DFT results

When C6H8Ag2N4O6S in P-1 is calculated with r2SCAN+rVV10, the formation energy per atom is -0.39 eV per atom.